{"formula": "tetragonal Hf₄Rh₅Sc(101) surface", "sg": "No. 123", "case": "d_slab = 12.6 Å", "xc": "PET-MAD-S 1.6 (machine-learned potential)", "surface energy [J/m2]": 2.33}